Computed values

At the r2SCAN+rVV10 level, monoclinic YSc<sub>2</sub>Ge<sub>6</sub>SbTe<sub>12</sub> in C2/m, no. 12 shows a ΔH<sub>f</sub> of -0.53 eV/atom.